Simulation summary

* fergusonite YNbO4 (space group C2/c, #15), gap: G0W0: the Bethe-Salpeter equation (on r2SCAN's bands, from G0W0's gap) calculated energy of the lowest optically active exciton (with Eg from G0W0) 5.23 eV
* Li2TiBr6 (space group P-31m), gap: G0W0: the Bethe-Salpeter equation (on r2SCAN's bands, from G0W0's gap) calculated energy of the lowest optically active exciton (with Eg from G0W0) 2.52 eV
* GaAl3O6 (space group R3), gap: G0W0: the Bethe-Salpeter equation (on r2SCAN's bands, from G0W0's gap) calculated energy of the lowest optically active exciton (with Eg from G0W0) 7.73 eV
* CaZr(BO3)2 (space group R-3, #148), gap: G0W0: the Bethe-Salpeter equation (on r2SCAN's bands, from G0W0's gap) calculated energy of the lowest optically active exciton (with Eg from G0W0) 6.20 eV
* Na2GeS3 (space group P21/c, #14): the Bethe-Salpeter equation (on r2SCAN's bands, from G0W0's gap) calculated energy of the lowest optically active exciton (with Eg from G0W0) 3.78 eV
* Ga2BAs2O8(AsO4) (space group I-4, #82), gap: G0W0: the Bethe-Salpeter equation (on r2SCAN's bands, from G0W0's gap) calculated energy of the lowest optically active exciton (with Eg from G0W0) 6.26 eV
* LiH3As2O7 (space group C2/m): the Bethe-Salpeter equation (on r2SCAN's bands, from G0W0's gap) calculated energy of the lowest optically active exciton (with Eg from G0W0) 6.06 eV
* Li2CaNH (space group P3m1, #156), gap: G0W0: the Bethe-Salpeter equation (on r2SCAN's bands, from G0W0's gap) calculated energy of the lowest optically active exciton (with Eg from G0W0) 3.03 eV
* Li3GaAl2O6 (space group P43212, #96): the Bethe-Salpeter equation (on r2SCAN's bands, from G0W0's gap) calculated energy of the lowest optically active exciton (with Eg from G0W0) 6.77 eV
* Ba3SnTa2O9 (space group P63/m, #176), gap: G0W0: the Bethe-Salpeter equation (on r2SCAN's bands, from G0W0's gap) calculated energy of the lowest optically active exciton (with Eg from G0W0) 3.50 eV
* S3O8 (space group P1, #1): the Bethe-Salpeter equation (on r2SCAN's bands, from G0W0's gap) calculated energy of the lowest optically active exciton (with Eg from G0W0) 3.73 eV
* SrAl(HF2)F4 (space group C2), gap: G0W0: the Bethe-Salpeter equation (on r2SCAN's bands, from G0W0's gap) calculated energy of the lowest optically active exciton (with Eg from G0W0) 10.63 eV
* AlO(OH) (space group P63mc, #186), gap: G0W0: the Bethe-Salpeter equation (on r2SCAN's bands, from G0W0's gap) calculated energy of the lowest optically active exciton (with Eg from G0W0) 8.96 eV
* HBO2 (space group R3), gap: G0W0: the Bethe-Salpeter equation (on r2SCAN's bands, from G0W0's gap) calculated energy of the lowest optically active exciton (with Eg from G0W0) 9.22 eV
* PtGa6Si2O9 (space group Fm-3m, #225), gap: G0W0: the Bethe-Salpeter equation (on r2SCAN's bands, from G0W0's gap) calculated energy of the lowest optically active exciton (with Eg from G0W0) 3.34 eV
* P2O5 (space group Fdd2), gap: G0W0: the Bethe-Salpeter equation (on r2SCAN's bands, from G0W0's gap) calculated energy of the lowest optically active exciton (with Eg from G0W0) 8.39 eV
* HB4O5F3 (space group P1, #1), gap: G0W0: the Bethe-Salpeter equation (on r2SCAN's bands, from G0W0's gap) calculated energy of the lowest optically active exciton (with Eg from G0W0) 10.02 eV
* Rb2Ga2As2O7 (space group P-3m1, #164), gap: G0W0: the Bethe-Salpeter equation (on r2SCAN's bands, from G0W0's gap) calculated energy of the lowest optically active exciton (with Eg from G0W0) 5.55 eV
* ThO2 (space group P-3m1, #164), gap: G0W0: the Bethe-Salpeter equation (on r2SCAN's bands, from G0W0's gap) calculated energy of the lowest optically active exciton (with Eg from G0W0) 5.73 eV
* K2S3 (space group Cmc21), gap: G0W0: the Bethe-Salpeter equation (on r2SCAN's bands, from G0W0's gap) calculated energy of the lowest optically active exciton (with Eg from G0W0) 3.22 eV
* SrAl4O7 (space group C2/c), gap: G0W0: the Bethe-Salpeter equation (on r2SCAN's bands, from G0W0's gap) calculated energy of the lowest optically active exciton (with Eg from G0W0) 6.29 eV
* NH4BF4 (space group Pnma), gap: G0W0: the Bethe-Salpeter equation (on r2SCAN's bands, from G0W0's gap) calculated energy of the lowest optically active exciton (with Eg from G0W0) 11.99 eV
* MgAl4O7 (space group R-3, #148), gap: G0W0: the Bethe-Salpeter equation (on r2SCAN's bands, from G0W0's gap) calculated energy of the lowest optically active exciton (with Eg from G0W0) 7.29 eV
* CsLiBe2Cl6 (space group P1), gap: G0W0: the Bethe-Salpeter equation (on r2SCAN's bands, from G0W0's gap) calculated energy of the lowest optically active exciton (with Eg from G0W0) 8.50 eV
* h-BN (space group P63/mmc), gap: G0W0: the Bethe-Salpeter equation (on r2SCAN's bands, from G0W0's gap) calculated energy of the lowest optically active exciton (with Eg from G0W0) 5.92 eV
* Si8B2As4O25 (space group R3, #146), gap: G0W0: the Bethe-Salpeter equation (on r2SCAN's bands, from G0W0's gap) calculated energy of the lowest optically active exciton (with Eg from G0W0) 5.33 eV
* zircon-type ScAsO4 (space group I41/amd), gap: G0W0: the Bethe-Salpeter equation (on r2SCAN's bands, from G0W0's gap) calculated energy of the lowest optically active exciton (with Eg from G0W0) 6.73 eV
* H2O (space group I41md), gap: G0W0: the Bethe-Salpeter equation (on r2SCAN's bands, from G0W0's gap) calculated energy of the lowest optically active exciton (with Eg from G0W0) 8.18 eV
* CaMgNH (space group P3m1), gap: G0W0: the Bethe-Salpeter equation (on r2SCAN's bands, from G0W0's gap) calculated energy of the lowest optically active exciton (with Eg from G0W0) 3.73 eV
* CsSbF6 (space group R-3, #148): the Bethe-Salpeter equation (on r2SCAN's bands, from G0W0's gap) calculated energy of the lowest optically active exciton (with Eg from G0W0) 8.19 eV
* RbLiGeO3 (space group P21, #4), gap: G0W0: the Bethe-Salpeter equation (on r2SCAN's bands, from G0W0's gap) calculated energy of the lowest optically active exciton (with Eg from G0W0) 5.43 eV
* Al5AsO9 (space group Cmc21), gap: G0W0: the Bethe-Salpeter equation (on r2SCAN's bands, from G0W0's gap) calculated energy of the lowest optically active exciton (with Eg from G0W0) 6.01 eV